Simulation summary

Task: estimate the DFT (PBEsol) result for Ca4YScSe6 (space group C2/m).
Answer: V/N 23.6 Å^3/atom